Computed values

Compound  Case  Method  Remark  ⁴⁵Sc HFC principal component A$_{ii}$ (smallest by absolute value) [MHz]  Scandium-45 principal hyperfine parameter of second-largest magnitude [MHz]  Principal ⁴⁵Sc hyperfine coupling constant (largest in magnitude) [MHz]  Core contribution to the ⁴⁵Sc Fermi contact term [MHz]
AlN  Sc incorporated on the Al sublattice paired with a vacant Al site, charge -1, spin 1, about Cs symmetry, nucleus: Sc with 5 N at 1.96 to 2.73 Å, part of the defect, 4.32 Å from the atom with the most spin  HSE06  transition-metal guests' couplings missed their lab check  -0.45  -1.82  -2.62  -0.21